Simulation summary

Au3SF2 (space group Immm), +2.4% uniaxial strain along [100] by r2SCAN+D3(BJ) -> volume 16.7 Å³ per atom
AlGa$_2$Sb$_5$Y$_2$ (space group R3m, rhombohedral) by DFT (r2SCAN) -> volume 33.8 Å³ per atom
Ga$_2$TaTi$_4$V (space group I4/mmm, tetragonal), -2% biaxial strain in the (001) plane by v2-sregTM -> net magnetic moment μ 0.20 μB per atom
GaO$_2$Pd (space group P6$_3$/mmc, hexagonal) by SevenNet-l3i5 (machine-learned potential) -> elastic stiffness constant C$_{44}$ 33.10 GPa, Poisson's ratio (Voigt–Reuss–Hill average) 0.344, longitudinal wave speed c$_L$ in a polycrystal 5.657 km s⁻¹, transverse wave speed c$_T$ in a polycrystalline solid 2.760 km s⁻¹, Debye temperature Θ$_D$ from the average sound velocity 403.1 K